Compound, Symmetry, System, Theory, Cell volume per atom [Å³ per atom]
Hf3Sn, Pm-3m, -, hybrid DFT (HSE06), 22
MgZn2Se2Te, P3m1, -, DFT (r2SCAN), 26
Mo2SSeTe2, R3m, "(0001) biaxial strain, ε = +2.4%", rVV10, 24
HfPt4Se9Te, P3m1, -, HSE06+D3(BJ), 20